formula & space group & functional & remark & energy of mixing from BP and BN in the Fm-3m structure [meV/atom] \\
\hline
B4PN3 & Pm-3m, no. 221 & DFT (PBE) & doubtful: the cell and its end members may not have kept one structure & 572.4 \\